{"formula": "SrLaAlGeO6", "sg": "F-43m", "xc": "hybrid DFT (HSE06)", "calculated band gap [eV]": 5.19}
{"formula": "Pt3Ag", "sg": "Cmmm", "xc": "DFT (r2SCAN)", "bulk modulus [GPa]": 226}
{"formula": "Zr2ReAl3", "sg": "P6_3/mmc", "xc": "DFT (r2SCAN)", "bulk modulus [GPa]": 152}
{"formula": "Cd2SnS4", "sg": "I-42m", "xc": "HSE06+D3", "calculated least direct gap [eV]": 2.70, "calculated band gap with spin-orbit coupling [eV]": 2.67, "density [g/cm³]": 4.43, "energy above competing phases [meV/atom]": 50}
{"formula": "WSiO5", "sg": "P4/n", "xc": "DFT (r2SCAN)", "shear modulus [GPa]": 55, "Young's modulus [GPa]": 120}
{"formula": "KSc3O5", "sg": "C2/m", "xc": "r²SCAN+rVV10", "bulk modulus [GPa]": 103}
{"formula": "Mg31Pd2Zr15O64", "sg": "Pm", "xc": "DFT (r2SCAN)", "formation energy [eV/atom]": -3.08}
{"formula": "Sr5Ir4As4Br2F4", "sg": "I4/mmm", "xc": "DFT (r2SCAN)", "bulk modulus [GPa]": 57}
{"formula": "HgZn34PtTe36", "sg": "Cm", "xc": "r²SCAN+rVV10", "remark": "the magnetic order is undecided", "net magnetic moment [μB/atom]": 0.03}
{"formula": "RbCrTiO4", "sg": "P21/m", "xc": "DFT (r2SCAN)", "bulk modulus [GPa]": 84}
{"formula": "TaO (tantalum(II) oxide)", "sg": "Pm-3m", "case": "(221) face", "xc": "DFT-PBEsol", "work function [eV]": 3.83}
{"formula": "LaPd5In2", "sg": "I4/mmm", "xc": "DFT (r2SCAN)", "density [g/cm³]": 10.29, "energy above competing phases [meV/atom]": 42, "cohesive energy [eV/atom]": 4.34, "states at Fermi level [per eV per atom]": 0.32}
{"formula": "RuAuAl2", "sg": "P4/mmm", "xc": "DFT (r2SCAN)", "net magnetic moment [μB/atom]": 0.00}
{"formula": "LiCu2TaTe4", "sg": "P-42m", "xc": "r²SCAN+rVV10", "shear modulus [GPa]": 13, "Young's modulus [GPa]": 32}
{"formula": "Ti7N8", "sg": "Fmm2", "xc": "DFT (r2SCAN)", "density [g/cm³]": 4.97, "energy above competing phases [meV/atom]": 51, "cohesive energy [eV/atom]": 6.54, "states at Fermi level [per eV per atom]": 0.32}
{"formula": "Ti2V2AlC3", "sg": "P6_3/mmc", "xc": "DFT (r2SCAN)", "shear modulus [GPa]": 164, "Young's modulus [GPa]": 390}
{"formula": "Li31MnO8SeCl15", "sg": "Pm", "xc": "hybrid DFT (HSE06)", "calculated band gap [eV]": 4.19}
{"formula": "Ti3Ta2Ir3O", "sg": "P63/mcm", "case": "(10-12) surface", "xc": "DFT-PBEsol", "surface energy [J/m2]": 2.37}
{"formula": "YCo4Ga", "sg": "Cccm", "xc": "DFT (r2SCAN)", "formation energy [eV/atom]": -0.21}
{"formula": "RbAlTh2Ti2O10", "sg": "P2_1/c", "xc": "DFT-PBEsol", "volume [Å³/atom]": 13.2}
{"formula": "Bi2Sb3As3O12", "sg": "Pc", "xc": "DFT (r2SCAN)", "bulk modulus [GPa]": 20}
{"formula": "NaFe2(AsO4)(SO4)2", "sg": "P-1", "xc": "r²SCAN+rVV10", "bulk modulus [GPa]": 49}
{"formula": "CdSi12O24", "sg": "Cm", "xc": "DFT (r2SCAN)", "formation energy [eV/atom]": -2.90}
{"formula": "SrPd2Bi2", "sg": "P4/nmm", "xc": "DFT (r2SCAN)", "net magnetic moment [μB/atom]": 0.00}
{"formula": "Sc6Sn7Cl32", "sg": "P-3", "xc": "r²SCAN+rVV10", "formation energy [eV/atom]": -1.87}
{"formula": "La2NS", "sg": "R-3m", "xc": "DFT (r2SCAN)", "shear modulus [GPa]": 51, "Young's modulus [GPa]": 132}
{"formula": "MgIn4ON4", "sg": "Cmc2_1", "xc": "r²SCAN+rVV10", "shear modulus [GPa]": 52, "Young's modulus [GPa]": 139}
{"formula": "Ca7H12Cl2", "sg": "P-6", "xc": "DFT (r2SCAN)", "volume [Å³/atom]": 13.1}
{"formula": "Zr3Cd2B4", "sg": "P-3m1", "xc": "r²SCAN+rVV10", "bulk modulus [GPa]": 140}
{"formula": "Pt4Ge8P", "sg": "P4mm", "xc": "DFT (r2SCAN)", "density [g/cm³]": 9.37, "cohesive energy [eV/atom]": 4.51, "states at Fermi level [per eV per atom]": 0.496}
{"formula": "Mg9V2O12", "sg": "C2/m", "xc": "DFT (r2SCAN)", "largest atomic moment [μB]": 1.48, "magnetisation [T]": 0.00, "lead of parallel spins over the best other order [meV per magnetic atom]": -39}
{"formula": "RhSn11Ge4O31F", "sg": "Fmm2", "xc": "DFT (r2SCAN)", "calculated band gap [eV]": 0.37}